{"compound": "intermetallic Nb2Pt3", "space_group": "Immm, #71", "method": "HSE", "remark": "doubtful: it includes the strain energy of another functional's geometry", "heat of formation [eV atom⁻¹]": -0.81}
{"compound": "hafnium zinc carbide (Hf2ZnC)", "space_group": "Cmcm, #63", "system": "(001)-oriented surface, 8.9 Å thick film", "method": "r2SCAN+SOC", "remark": "doubtful: it includes the strain energy of another functional's geometry", "surface formation energy [J/m^2]": 1.87}
{"compound": "magnesium beryllium selenide (MgBeSe2)", "space_group": "P3m1, #156", "system": "(11-20)-oriented surface, 9.7 Å thick film", "method": "r²SCAN", "E_vac − E_VBM [eV]": 6.06}
{"compound": "CuAl2-type Ta2Ni", "system": "tin-on-tantalum substitution, on 1 of 16 sublattice sites", "method": "r²SCAN", "substitution energy [eV]": 0.54}
{"compound": "Sc6Si2C", "space_group": "Fm-3m, #225", "system": "tungsten-on-scandium substitution, on 1 of 24 sublattice sites", "method": "r2SCAN+SOC", "remark": "doubtful: it includes the strain energy of another functional's geometry", "substitution energy [eV]": 1.66}
{"compound": "intermetallic BaIr(10-10) surface", "space_group": "P6_3/mmc, #194", "system": "11.3 Å thick film", "method": "r²SCAN", "remark": "doubtful: the cells may differ in a second way, such as a distortion that only some of them made, so their differences needn't come from the stated change", "film thickness (nucleus to nucleus) [angstrom]": 11.12}
{"compound": "intermetallic Nb3Au2", "space_group": "I4/mmm, #139", "system": "tungsten-on-niobium substitution (next to 2 Au and 12 Nb), doped with 6.67% tungsten", "method": "SG4", "DOS within ~0.4 eV of E_F [states/eV per atom]": 0.639}
{"compound": "2H-WS2", "space_group": "P63/mmc", "system": "Ru substituting for W, 1 in 8", "method": "rev-vdW-DF2", "remark": "doubtful: the moment doesn't fit the electron count, so bands are partly filled on this k-mesh", "total spin moment m_s of the cell [Bohr magnetons]": 0.906, "highest spin magnetic moment among all atomic sites [Bohr magnetons]": 0.385}